DFT results

hexagonal gallium nitride, F_i–As_N pair, charge -1, atom: As with 4 Ga at 2.24 to 2.26 Å, part of the defect by DFT-r2SCAN -> ground-state q_Bader(As) -0.94 e
zinc-blende GaAs (space group F-43m), C on As's site next to interstitial H, charge 0, atom: As with 4 Ga at 2.40 to 2.48 Å, 3.5 Å from the defect by DFT-r2SCAN -> ground-state q_Bader(As) -0.66 e, As Bader charge variation ΔQ with respect to the perfect lattice 0.01 e
OH-terminated m-HfO2(-111) (terminal OH: 2.3 nm⁻², bridging OH: 2.3 nm⁻²), As atom (bonded to 3 H, and to Hf of the surface) of intact adsorbed AsH3, surface concentration Γ = 0.76 nm⁻² by r2SCAN on r2SCAN+rVV10 geometries -> ground-state partial charge on As from Bader analysis 0.72 e, As Bader charge (core-hole state, incl. hole charge) 0.56 e, change in adsorbate Bader electron population from the ground state to the core-hole state (overestimates electron transfer) 0.18
pristine Cu(111), As atom (bonded to 3 Cl, and to Cu of the surface) of intact adsorbed AsCl3, surface concentration Γ = 1.14 nm⁻² by r2SCAN on r2SCAN+rVV10 geometries (remark: at best metastable, as a reacted form is lower) -> ground-state partial charge on As from Bader analysis 1.11 e, As Bader charge (core-hole state, incl. hole charge) 0.73 e, change in adsorbate Bader electron population from the ground state to the core-hole state (overestimates electron transfer) 1.11
α-quartz SiO2 (space group P3221), As on Si's site next to a vacancy of Si, charge -3, atom: As with 4 O at 1.61 to 1.75 Å, part of the defect by DFT-r2SCAN -> ground-state q_Bader(As) 2.68 e
4H-silicon carbide, N_C–As_Si pair, 4H polytype, charge 0, on the Si site with 4 C at 1.88 to 1.89 Å and the C site with 4 Si at 1.88 to 1.90 Å, atom: As with 3 C at 1.96 to 1.98 Å, part of the defect by DFT-r2SCAN -> ground-state q_Bader(As) 0.81 e